First-principles data

Ge1 Ru1 Sc2 Si1 in No. 12
functional: PET-OMat-S (machine-learned potential)
shear modulus (Hill average): 62.56 GPa
Young's modulus (Hill average): 158.8 GPa
Poisson's ratio (Hill average): 0.269
longitudinal speed of sound in a polycrystal: 6.005 km/s
transverse speed of sound in a polycrystal: 3.377 km/s
elastic Debye temperature: 429.6 K

rutile vanadium dioxide in No. 136, molybdenum-for-vanadium substitution (Mo_V), on 1 of 8 sublattice sites
functional: r²SCAN
lattice constant a: 4.573 Å
lattice constant c: 2.869 Å
mean distance from the doped site to its 6 nearest neighbours: 1.926 Å
change in volume per atom: 2.841 %

Nb2Ti3C5 in R-3m, neutral C vacancy (site 1 of 3), 40-atom cell, from the pure elements
functional: HSE
remark: doubtful: it includes the strain energy of another functional's geometry
defect formation energy: 0.82 eV

Cu3Al in C2/m
functional: r²SCAN
remark: doubtful: the k-mesh, or the interpolation on it, may be too coarse
density of states within about 0.4 eV of the Fermi level: 0.259 states/eV per atom